Calculated properties

crystal, system, functional, remark, result
"In-Ga-Zn oxide (amorphous, 3:2:1 metal atomic ratio)", "O atom (neighbours Ga at 1.88 Å (which has 4 O), In at 2.09 Å (6 O), In at 2.28 Å (5 O)), sample 5, generated by quenching, no defect introduced, smeared by 1 eV, energy axis anchored to the peak position measured for ZnO", LAK with a full core hole on r2SCAN geometries, not checked against measurements; a learned potential made the glass, oxygen K-edge photoabsorption cross section at peak 1 of 2 1.17 Mb; O K-edge absorption cross section at the 2nd of 2 peaks 0.73 Mb
amorphous In-Ga-Zn oxide (In:Ga:Zn = 1:3:6), "Zn atom (bonded to 4 O at 1.89 to 2.06 Å), defect-free, quenched sample 6", LAK on r2SCAN geometries, such values missed their lab check; a learned potential made the glass, C_Q(⁶⁷Zn) 31.0 MHz